Al8SbAs7 (F-43m) / r²SCAN / specific heat capacity at room temperature 0.411 J g⁻¹ K⁻¹